First-principles data

[r²SCAN] C in Fd-3m, cubic, uniaxial deformation normal to the (110) planes, Poisson effect suppressed (remark: past the first instability in r2SCAN): in-plane normal stress in the [001] direction at the highest stress (tensile positive, compressive negative) = 12.3 GPa, normal stress σ acting in the plane at 90° to [001], at the highest point of the stress-strain curve (σ > 0 in tension) = 7.01 GPa, min. C-C distance at max. stress (neighbors defined at zero strain) = 1.51 Å, longest C–C bond length at peak stress (bonds as defined in the unstrained crystal) = 1.82 Å
[r²SCAN] Si in Fd-3m, cubic, biaxial tension, ε_xx = ε_yy, σ_zz = 0, z ⊥ (110): in-plane normal stress in the [001] direction at the highest stress (tensile positive, compressive negative) = 19.2 GPa, normal stress σ acting in the plane at 90° to [001], at the highest point of the stress-strain curve (σ > 0 in tension) = 18.2 GPa, min. Si-Si distance at max. stress (neighbors defined at zero strain) = 2.45 Å, longest Si–Si bond length at peak stress (bonds as defined in the unstrained crystal) = 2.78 Å
[r²SCAN] InP in F-43m, cubic, biaxial tension, ε_xx = ε_yy, σ_zz = 0, z ⊥ (111): in-plane normal stress in the [1-10] direction at the highest stress (tensile positive, compressive negative) = 12.1 GPa, normal stress σ acting in the plane at 90° to [1-10], at the highest point of the stress-strain curve (σ > 0 in tension) = 12.1 GPa, minimum In–P distance at maximum stress among atoms that are neighbors in the unstrained crystal = 2.54 Å, maximum In–P bond length at peak stress (bonds as defined in the unstrained crystal) = 2.95 Å
[r²SCAN] LiNbO3 in R3c, rhombohedral, LiNbO3 structure, (0001) biaxial tension, equal in-plane strains, zero out-of-plane normal stress (remark: past the first instability in r2SCAN): in-plane normal stress in the [2-1-10] direction at the highest stress (tensile positive, compressive negative) = 11.9 GPa, normal stress σ acting in the plane at 90° to [2-1-10], at the highest point of the stress-strain curve (σ > 0 in tension) = 11.9 GPa, minimum Li–O distance at maximum stress among atoms that are neighbors in the unstrained crystal = 2.15 Å, maximum Li–O bond length at peak stress (bonds as defined in the unstrained crystal) = 2.63 Å, minimum Nb–O distance at maximum stress among atoms that are neighbors in the unstrained crystal = 1.88 Å, maximum Nb–O bond length at peak stress (bonds as defined in the unstrained crystal) = 2.18 Å
[r²SCAN] Ir in Fm-3m, in uniaxial strain normal to (110), lateral lattice held (remark: past the first instability in r2SCAN): in-plane normal stress in the [001] direction at the highest stress (tensile positive, compressive negative) = 28.7 GPa, normal stress σ acting in the plane at 90° to [001], at the highest point of the stress-strain curve (σ > 0 in tension) = 20.9 GPa, min. Ir-Ir distance at max. stress (neighbors defined at zero strain) = 2.72 Å, longest Ir–Ir bond length at peak stress (bonds as defined in the unstrained crystal) = 3.13 Å
[r²SCAN] SiO2 in P3_121, trigonal, α-quartz prototype, biaxial tensile loading, ε_xx = ε_yy, σ_zz = 0, z ⊥ (11-20) (remark: past the first instability in r2SCAN): in-plane normal stress in the [1-100] direction at the highest stress (tensile positive, compressive negative) = 46.4 GPa, normal stress σ acting in the plane at 90° to [1-100], at the highest point of the stress-strain curve (σ > 0 in tension) = 40.5 GPa, minimum Si–O distance at maximum stress among atoms that are neighbors in the unstrained crystal = 1.69 Å, maximum Si–O bond length at peak stress (bonds as defined in the unstrained crystal) = 1.87 Å